{"formula": "lithium mercury nickel fluoride (LiHgNiF₆)", "sg": "P3̄1c", "xc": "PBE+U", "volume per atom [A^3/atom]": 12.8}
{"formula": "MgGaAlO4", "sg": "Imma", "case": "+1.5% biaxial strain in the (001) plane", "xc": "DFT-PBEsol", "longest Al bond length in the first coordination shell [angstrom]": 1.956, "ε_⊥ (normal to the (001) plane) [%]": -1.774}
{"formula": "NaBe₂BO₃F₂", "sg": "R32", "xc": "DFT-PBE", "enthalpy of formation [eV atom⁻¹]": -2.78}
{"formula": "TiRuIrAl", "sg": "P4mm", "case": "+3.6% biaxial strain in the (110) plane, other dimensions held", "xc": "DFT-PBEsol", "calculated VBM–CBM gap [eV]": 0.00}
{"formula": "InBSb₂", "sg": "P3m1", "xc": "DFT-PBE", "remark": "doubtful: it includes the strain energy of another functional's geometry", "enthalpy of formation [eV atom⁻¹]": 0.44}
{"formula": "VSnS₂Se₂", "sg": "P3̄m1", "xc": "WC", "calculated VBM–CBM gap [eV]": 0.00}
{"formula": "molybdenum tungsten sulfide (MoWS₄)", "case": "isolated sheet", "xc": "DFT-PBEsol", "EA [eV]": 4.01}
{"formula": "sodium lithium vanadium fluoride (NaLi₂VF₈)", "sg": "Cmcm", "xc": "PBE+U", "volume per atom [A^3/atom]": 13.6}
{"formula": "gamma-Nb₅Si₃", "case": "biaxially strained by -1% in the (112̄0) plane", "xc": "DFT (LDA)", "remark": "doubtful: the average over energy may be far from the value at the Fermi level itself, and can even change the other way", "D(E) averaged from about 0.4 eV below to about 0.4 eV above E_F [states/eV per atom]": 0.691}
{"formula": "cubic LaAlO₃", "case": "biaxially strained by +2.25% in the (001) plane", "measured": "unstrained LaAlO3 (perovskite): band gap = 5.6 eV (d-state bandgap)", "xc": "BLYP+D4", "calculated VBM–CBM gap [eV]": 3.31}
{"formula": "Cd2MgS3", "sg": "P3m1", "case": "+2.4% biaxial strain in the (0001) plane", "xc": "WC", "direction-averaged hole mass m_h (harmonic mean) [m_0]": 0.419}
{"formula": "LiTaTeO₆", "sg": "Imma", "xc": "DFT-PBEsol", "shear sound speed (polycrystalline) [km s⁻¹]": 4.051, "elastic-constant Debye temperature T_D [K]": 541.4}
{"formula": "TlGaSSe", "sg": "P3m1", "xc": "PBE+D3(BJ)", "remark": "doubtful: the gap is so narrow that the bands may be inverted", "direction-averaged hole mass m_h (harmonic mean) [m_0]": 0.280}
{"formula": "TiV2NbO8", "sg": "Cmmm", "xc": "vdW-DF-cx", "D(E) averaged from about 0.4 eV below to about 0.4 eV above E_F [states/eV per atom]": 0.445, "spin polarization ratio near the Fermi energy [%]": 90.26, "largest on-site spin moment [Bohr magnetons]": 1.336}
{"formula": "Sn₃GeS₈", "sg": "P2/m", "xc": "rev-vdW-DF2", "enthalpy of formation [eV atom⁻¹]": -0.45}
{"formula": "W₂Mo₂S₅Se₃", "sg": "Pm", "case": "uniaxial [100] strain of +2.4%, laterally clamped", "xc": "PBE+D3(BJ)", "average distance from each atom to its closest neighbor [angstrom]": 2.440, "minimum distance from Mo to its nearest neighbors [angstrom]": 2.404, "longest Mo bond length in the first coordination shell [angstrom]": 2.552}
{"formula": "Pb₄S₂TeSe", "sg": "Pm", "xc": "DFT-HSE06", "calculated VBM–CBM gap [eV]": 0.98}
{"formula": "w-BN", "sg": "P63mc", "case": "at 8 GPa", "measured": "BN (wurtzite (B4), P63mc) at ambient pressure: a = 2.55, c = 4.215 Å (X-ray powder diffraction); BN (wurtzite, P63mc) at ambient pressure: density = 3.48 g/cm³ (300 K)", "xc": "DFT-PBE", "a-axis length [angstrom]": 2.535, "unit cell dimension c [angstrom]": 4.192, "mass per unit volume [g/cm^3]": 3.533, "average distance from each atom to its closest neighbor [angstrom]": 1.555, "minimum distance from N to its nearest neighbors [angstrom]": 1.555, "longest N bond length in the first coordination shell [angstrom]": 1.570}
{"formula": "cesium zinc chloride (Cs₃ZnCl₅)", "sg": "I4/mcm", "xc": "DFT-r2SCAN", "calculated minimum direct band gap [eV]": 5.083}
{"formula": "calcium iron platinum oxide (Ca₇FePt₂O₁₂)", "sg": "R32", "xc": "PBE+U", "largest on-site spin moment [Bohr magnetons]": 3.730}
{"formula": "lead hafnium tin oxide (Pb₂HfSnO₆)", "sg": "I4mm", "case": "pressurized to 2 GPa", "xc": "DFT (LDA)", "calculated minimum direct band gap [eV]": 2.636}
{"formula": "Mn-Ni compound MnNi", "sg": "P6̄m2", "xc": "MACE-MPA-0 (machine-learned potential)", "remark": "not the ground state", "lowest zone-center optical phonon frequency (negative if imaginary) [1/cm]": 152.3}
{"formula": "TiGeSi", "sg": "Fdd2", "xc": "PET-MAD-S 1.6 (machine-learned potential)", "volume per atom [A^3/atom]": 14.8}
{"formula": "molybdenum niobium vanadium sulfide (Mo₃Nb₂VS₁₂)", "case": "isolated sheet", "xc": "MS2", "D(E) averaged from about 0.2 eV below to about 0.2 eV above E_F [states/eV per atom]": 0.431}
{"formula": "PtNiGeSi", "sg": "P21/m", "case": "+3% uniaxial strain along [010]", "xc": "DFT-r2SCAN", "longest Pt bond length in the first coordination shell [angstrom]": 2.934, "average transverse strain [%]": -1.007}
{"formula": "CrTiCN", "sg": "Cm", "case": "biaxially strained by +2.4% in the (001) plane", "xc": "revTPSS", "D(E) averaged from about 0.4 eV below to about 0.4 eV above E_F [states/eV per atom]": 0.255, "largest on-site spin moment [Bohr magnetons]": 2.049}
{"formula": "strontium calcium hafnium oxide (SrCaHf₂O₆)", "sg": "Amm2", "xc": "rev-vdW-DF2", "remark": "doubtful: it includes the strain energy of another functional's geometry", "enthalpy of formation [eV atom⁻¹]": -3.57}
{"formula": "potassium silver indium fluoride (K₂AgInF₆)", "sg": "Fm3̄m", "xc": "PET-OMat-S+D3(BJ) (machine-learned potential)", "volume per atom [A^3/atom]": 17.8}
{"formula": "PdPtGeSi", "sg": "Pm", "xc": "DFT-PBE", "mass per unit volume [g/cm^3]": 10.44, "average distance from each atom to its closest neighbor [angstrom]": 2.464, "a-axis length [angstrom]": 5.714, "lattice constant b [angstrom]": 3.633, "unit cell dimension c [angstrom]": 6.164, "β angle of the conventional unit cell [deg]": 90.49}
{"formula": "fluorite-type CoSi₂", "sg": "Fm3̄m", "xc": "revPBE", "lowest zone-center optical phonon frequency (negative if imaginary) [1/cm]": 320.4}
{"formula": "gallium bromide (Ga₄Br₇)", "sg": "R3̄m", "case": "biaxially strained by +0.75% in the (0001) plane", "xc": "DFT-PBEsol", "volume per atom [A^3/atom]": 30.8}
{"formula": "cubic perovskite CaHfO₃", "case": "pressurized to 6 GPa", "xc": "DFT-PBEsol", "volume per atom [A^3/atom]": 13.0}